Within PET-OMat-S (machine-learned potential), Rb2CrBr4 (I4/mmm, No. 139) is found to have an E_f of -1.4 eV/atom. Within hybrid DFT (HSE06), Co2NiZnN (P4/mmm, No. 123) is found to have a magnetization M of 0.6 μB/atom.